Simulation summary

According to CCSD(T)//PBE0-D3(BJ), the gas-phase reaction ZnCl2 + NH3 → ZnCl(NH2) + HCl (remark: not checked against measurements) has a ΔrH(298 K) of 96.0 kJ/mol.

According to r²SCAN-D4//PBE0-D3(BJ), the gas-phase reaction NbF5 + H2O → NbF4(OH) + HF (remark: not checked against measurements) has a ΔrH(298 K) of 29.6 kJ/mol.